formula  system  functional  remark  relative energy vs. surface H [eV]
H at a subsurface interstitial site of Ti(0001)  1.9 H nm⁻², minimum-energy site for 2.15 Å ≤ depth ≤ 4.3 Å  BEEF-vdW on rescaled rev-vdW-DF2 geometries  the same calculation in rev-vdW-DF2 missed its lab check on pure metals; magnetic, but relaxed without spin  0.65